First-principles data

| compound | space group | functional | result |
|---|---|---|---|
| monoclinic Al5Fe6V | P2/m | r²SCAN | nearest neighbours (Fe–Al) 2.44 Å; nearest neighbours (V–Fe) 2.49 Å |
| hexagonal C2GaIrV4 | P-6m2 | r²SCAN | shear modulus 155 GPa; Young's modulus 382 GPa; Poisson ratio 0.23; density 8.81 g/cm³; hydrostatic bulk modulus 237 GPa; universal anisotropy index 0.00 |
| tetragonal Al2AuCr | P4/mmm | r²SCAN | log moment slope with log volume 1.19; hydrostatic bulk modulus 120 GPa |
| triclinic C6H7CdI2NO | P-1 | r²SCAN+rVV10 | bulk modulus 11 GPa |
| triclinic C18H14N4O2 | P-1 | r²SCAN+rVV10 | mean electron effective mass 1.30 m_e |
| rhombohedral F9FrNi2Ra2 | R3m | r²SCAN+U | electron density of states mass 14 m_e; effective density of conduction states at 300 K 1.3e+21 per cm³; distance to the next conduction band of its spin 0.04 eV; distance to the conduction bottom of the other spin 0.02 eV; hole mass 7.3 m_e; hole density of states mass 6.0 m_e |
| orthorhombic antimony selenide | Pnma | r²SCAN+rVV10 | elastic constant (C44) 5.9 GPa; elastic constant (C55) 13.0 GPa; elastic constant (C66) 9.9 GPa |
| monoclinic NbPt4Zr | C2/m | r²SCAN | nearest neighbours (Nb–Pt) 2.75 Å; nearest neighbours (Pt–Pt) 2.75 Å; nearest neighbours (Zr–Pt) 2.83 Å |
| monoclinic CLi3MgO7P | P21 | r²SCAN shifted to the HSE06 gap | refractive index at 589 nm (along b) 1.52; refractive index at 589 nm (at 34° from c) 1.60; refractive index at 589 nm (at 35° from a) 1.61 |
| tetragonal Ag3Ca2Zn5 | P-4m2 | r²SCAN | states at the Fermi level per eV per atom of its element (Ca 3d) 0.54; states at the Fermi level per eV per atom of its element (Ag 4d) 0.031; states at the Fermi level per eV per atom of its element (Zn 3d) 0.006 |
| monoclinic AgCrSe3Sr | P21/m | r²SCAN | calculated band gap 0.4 eV |
| trigonal As2K2PtSe6 | P-3 | HSE | calculated band gap 1.3 eV |
| orthorhombic Cu3Se2Te2Ti | Cmm2 | r²SCAN | shear modulus 16.5 GPa; Young's modulus 42.2 GPa; Poisson ratio 0.28; density 5.62 g/cm³; hydrostatic bulk modulus 30.9 GPa; universal anisotropy index 0.49 |
| Tl2Pu3TeO12 | P-1 | r²SCAN+U | net magnetic moment 0.4 μB/atom |
| rhombohedral AcKTe2 | R-3m | r²SCAN+rVV10 | field gradient Vzz (Te) 0.053 ×10²¹ V/m²; field gradient's asymmetry (Te) 0.00 |
| RbReO2F4 | P-421m | r²SCAN+rVV10 shifted to the HSE06 gap | refractive index at 589 nm (across c) 1.63; refractive index at 589 nm (along c) 1.61 |
| monoclinic Au3La6N | P21/c | r²SCAN | electrons per atom (filled shells, La 5d) 2.1; band centre from the Fermi level (filled shells, La 5d) -1.78 eV; electrons per atom (filled shells, La 4f) 0.2; band centre from the Fermi level (filled shells, La 4f) -2.02 eV; electrons per atom (filled shells, Au 5d) 9.5; band centre from the Fermi level (filled shells, Au 5d) -5.10 eV |
| hexagonal AsSc2Se | P63/mmc | r²SCAN | colour CIELAB (L*) 62; colour CIELAB (a*) -1; colour CIELAB (b*) 0.00; colour CIELAB (C*) 1 |
| Pt4Cu3Ga | I4/mmm | r²SCAN | mean Bader basin volume (Pt) 17.3 Å³; mean Bader basin volume (Cu) 10.1 Å³; mean Bader basin volume (Ga) 10.0 Å³ |
| ZrZn2Ga3 | Cmmm | r²SCAN | elastic constant (C44) 65.2 GPa; elastic constant (C55) 60.4 GPa; elastic constant (C66) 56.6 GPa |
| Na2AcScTe4 | P2/m | r²SCAN+rVV10 shifted to the HSE06 gap | refractive index at long wavelengths 2.63; electronic permittivity 6.93; refractive index at 589 nm 3.08; birefringence at long wavelengths 0.188; birefringence at 589 nm 0.403; onset of direct absorption at 1 per μm 2.39 eV |
| orthorhombic CuPt6Rh5 | Immm | r²SCAN | nearest neighbours (Pt–Cu) 2.71 Å; nearest neighbours (Rh–Pt) 2.72 Å; nearest neighbours (Rh–Rh) 2.72 Å |
| trigonal Cl6LiRbRe | P-31c | r²SCAN+rVV10 | net magnetic moment 0.0 μB/atom |
| trigonal AuPd2Sr6 | P-31m | r²SCAN | elastic constant (C11) 38.2 GPa; elastic constant (C12) 18.9 GPa; elastic constant (C13) 18.2 GPa; elastic constant (C33) 40.2 GPa; elastic constant (C44) 12.0 GPa; elastic constant (C15) 0.8 GPa |